Simulation summary

* PrCoC2 in Cc: PBEsol E_form -0.4 eV atom⁻¹
* CaAl2ZrO6 in R3: PBEsol E_form -3.2 eV atom⁻¹
* δ-MoN in No. 186: HSE06 E_form -0.4 eV atom⁻¹; vs measured: MoN (phase not stated): formation enthalpy = -70 kJ/mol
* Ti4Se7Te in P3m1: LDA E_form -1.1 eV atom⁻¹
* ordered Ga₀.₈₇₅Al₀.₁₂₅S in No. 156: r2SCAN+D3(BJ) E_form -0.9 eV atom⁻¹
* MoSe₃Te₃W₂ in No. 156: SevenNet-l3i5 (machine-learned potential) (remark: doubtful: it includes the strain energy of another functional's geometry) E_form -0.3 eV atom⁻¹
* AlIn₂MnO₆ in No. 146: LDA (remark: doubtful: it includes the strain energy of another functional's geometry) E_form -2.2 eV atom⁻¹
* Ca₂HfO₄ in No. 139: PBEsol E_form -3.2 eV atom⁻¹
* Mo2Rh3 in I4/mmm: TM (remark: doubtful: it includes the strain energy of another functional's geometry) E_form 0.1 eV atom⁻¹
* Ag₄Al₃Cu₅ in No. 156: HSE06 E_form -0.1 eV atom⁻¹
* CdPb₅S₃Se₃ in No. 123: LDA E_form -0.5 eV atom⁻¹
* HfSe in No. 194: LDA E_form -1.2 eV atom⁻¹
* LaN₄Rb₂Re in No. 82: HSE06 E_form -0.6 eV atom⁻¹
* AlCaGaPd₅ in No. 107: PET-OMat-S (machine-learned potential) E_form -0.7 eV atom⁻¹
* AlCo₂NiPt₂ in No. 12: MS-B86bl (remark: doubtful: it includes the strain energy of another functional's geometry) E_form -0.4 eV atom⁻¹
* LaLu₂O₇Ta in No. 63: mBEEF (remark: doubtful: it includes the strain energy of another functional's geometry) E_form -3.7 eV atom⁻¹
* Co₂Lu₃Zn in No. 123: PBEsol E_form -0.3 eV atom⁻¹
* CrCuGa₂Ir₂V₂ in No. 115: r2SCAN (remark: doubtful: it includes the strain energy of another functional's geometry) E_form -0.4 eV atom⁻¹
* Ag₄Ca₂MgZn₃ in No. 115: PBEsol E_form -0.2 eV atom⁻¹
* F₄K₂O₂Te in No. 87: LDA (remark: doubtful: it includes the strain energy of another functional's geometry) E_form -2.3 eV atom⁻¹
* In₃O₆Sn₂Ti in No. 15: HSE06 (remark: doubtful: it includes the strain energy of another functional's geometry) E_form -1.4 eV atom⁻¹
* Fe₂S₃ in No. 163: PET-OMat-S (machine-learned potential) E_form -0.4 eV atom⁻¹
* CN₄NbV₄ in No. 160: MACE-MPA-0 (machine-learned potential) E_form -0.9 eV atom⁻¹
* BiFeO₄ in No. 88: r2SCAN E_form -1.1 eV atom⁻¹